| compound | space group | system | functional | density of states N(E) averaged over approximately E_F ± 0.4 eV [states/eV per atom] |
|---|---|---|---|---|
| CuS | P6₃mc | +2.4% biaxial strain in (0001), no Poisson relaxation | OFR2 | 0.855 |